First-principles data

crystal; symmetry; theory; remark; result
Ti5Si4; Pnma; r2SCAN meta-GGA; -; "work of adhesion to Mg(0001) by r2SCAN 1.76 J/m²; energy of the interface with Mg(0001) by r2SCAN 0.76 J/m²; wetting ratio with Mg(0001) by r2SCAN 1.44"
Au6LaSr2; P6/mmm; r2SCAN meta-GGA; -; "shear modulus 17 GPa; Young's modulus 47 GPa"
monoclinic La2Si2O7(011)/TiO2(112) (I41/amd) stack; -; r2SCAN+rVV10 with HSE06 band edges; -; "valence offset (film less substrate) -0.0802 eV; conduction offset (film less substrate) 3.28 eV"
RuSc on HfO2; -; r2SCAN meta-GGA; a learned potential made the glass; "work function of the parted electrode 3.13 eV; unrelaxed work of separation 3.68 J/m²"